HP3-SiS2 (+1.12% shear strain between [110] and [001]) was studied in optB86b-vdW, where its calculated smallest direct gap equals 3.013 eV. Within HSE06, BaSnSSe (Pmm2) is found to have a calculated smallest direct gap of 0.775 eV.